{"compound": "the reaction CH2CHC* → CHCHC* + H* on Ru/Si-terminated CsCl-type RuSi(110)", "method": "RPBE//rev-vdW-DF2", "forward barrier Ea,fwd, referenced to the adsorbed reactant [eV]": 1.44}
{"compound": "*MoO(C6H6) → *Mo(C6H6) + *O over Mo(321)", "method": "r²SCAN+rVV10//rev-vdW-DF2", "remark": "the same calculation in rev-vdW-DF2 missed its lab check; only an estimate, as no saddle converged", "forward barrier Ea,fwd, referenced to the adsorbed reactant [eV]": 0.79}
{"compound": "MoO(OH)Cl* decomposition to Mo(OH)Cl* + O* over Mo/N-terminated β-Mo2N(001)", "method": "optB88-vdW//rev-vdW-DF2", "remark": "the same calculation in rev-vdW-DF2 missed its lab check", "forward barrier Ea,fwd, referenced to the adsorbed reactant [eV]": 1.15}
{"compound": "the reaction Al(iPr-amd)Cl* → Al(iPr-amd)* + Cl* on Al-terminated θ-CuAl2(001)", "system": "iPr-amd: N,N'-diisopropylacetamidinate", "method": "rev-vdW-DF2", "remark": "this method missed its lab check", "forward barrier Ea,fwd, referenced to the adsorbed reactant [eV]": 0.50}
{"compound": "SiI3N(CH3)2* → SiI2N(CH3)2* + I* on C49 TiSi2(021) (Si-terminated, a < c < b setting)", "method": "r²SCAN+rVV10//rev-vdW-DF2", "remark": "the same calculation in rev-vdW-DF2 missed its lab check", "forward barrier Ea,fwd, referenced to the adsorbed reactant [eV]": 0.30, "ETS − E(gas-phase reactant) [eV]": -0.48}
{"compound": "the reaction CCHC(C)O* → CHC* + CCO* on Ru(10-11)", "method": "rev-vdW-DF2", "remark": "this method missed its lab check", "forward barrier Ea,fwd, referenced to the adsorbed reactant [eV]": 0.76}
{"compound": "reaction CH2C* → CH2* + C* on Ni/Si-terminated NiSi(010) (axes b < a < c)", "method": "r²SCAN+rVV10//rev-vdW-DF2", "remark": "the same calculation in rev-vdW-DF2 missed its lab check", "forward barrier Ea,fwd, referenced to the adsorbed reactant [eV]": 1.94}
{"compound": "elementary step SiFCH3* → SiCH3* + F* on the Si-terminated (011) surface of PtSi (axes b < a < c)", "method": "RPBE//rev-vdW-DF2", "forward barrier Ea,fwd, referenced to the adsorbed reactant [eV]": 0.77}
{"compound": "fragmentation of adsorbed SiFN(CH3)2 into N(CH3)2 and SiF adspecies on Si-terminated Mo3Si(110)", "method": "r²SCAN+rVV10//rev-vdW-DF2", "remark": "the same calculation in rev-vdW-DF2 missed its lab check", "forward barrier Ea,fwd, referenced to the adsorbed reactant [eV]": 0.74}
{"compound": "dissociation of adsorbed Al(CH3)3I into Al(CH3)3* and I* on Al-terminated Al3Ti(110)", "method": "RPBE//rev-vdW-DF2", "remark": "only an estimate, as no saddle converged", "forward barrier Ea,fwd, referenced to the adsorbed reactant [eV]": 0.09}
{"compound": "reaction MoF* → Mo* + F* on Si-terminated tetragonal MoSi2(112) precovered with 12.1 F per nm²", "system": "surface cell area 1.24 nm²", "method": "r²SCAN+rVV10//rev-vdW-DF2", "remark": "the same calculation in rev-vdW-DF2 missed its lab check on clean surfaces' barriers; the surface itself rearranges; the barrier may be too high, as the path starts above the reactants' lowest state; the layer rearranges into a higher form than its reference, and a lower one may exist; may include a further rebuilding of the surface", "forward barrier Ea,fwd, referenced to the adsorbed reactant [eV]": 2.25}
{"compound": "reaction HMe-amd* → Me-amd* + H* on Rh(111)", "system": "HMe-amd: N,N'-dimethylacetamidine, Me-amd: N,N'-dimethylacetamidinate", "method": "optB88-vdW//rev-vdW-DF2", "remark": "the same calculation in rev-vdW-DF2 missed its lab check", "forward barrier Ea,fwd, referenced to the adsorbed reactant [eV]": 0.71, "ETS − E(gas-phase reactant) [eV]": -1.32}
{"compound": "CH3CCHC(CH3)O* + O* formation from acetylacetonate (acac*) on Al/Co-terminated CoAl(110)", "system": "acac: acetylacetonate", "method": "optB88-vdW//rev-vdW-DF2", "remark": "the same calculation in rev-vdW-DF2 missed its lab check", "forward barrier Ea,fwd, referenced to the adsorbed reactant [eV]": 0.45}
{"compound": "the reaction CH3C(O)NCH* → CH3C(O)NC* + H* on Co(0001)", "method": "rev-vdW-DF2", "remark": "this method missed its lab check", "forward barrier Ea,fwd, referenced to the adsorbed reactant [eV]": 0.42}
{"compound": "elementary step Al(CH2CHCH2)(CH3)2* → Al(CH3)2* + CH2CHCH2* on IrAl(110) with mixed Al/Ir termination", "method": "optB88-vdW//rev-vdW-DF2", "remark": "the same calculation in rev-vdW-DF2 missed its lab check", "forward barrier Ea,fwd, referenced to the adsorbed reactant [eV]": 0.47, "ETS − E(gas-phase reactant) [eV]": -2.17}
{"compound": "*CCHCH(C)O → *CCHCHC + *O over Ir(211)", "method": "optB88-vdW//rev-vdW-DF2", "remark": "the same calculation in rev-vdW-DF2 missed its lab check", "forward barrier Ea,fwd, referenced to the adsorbed reactant [eV]": 0.40}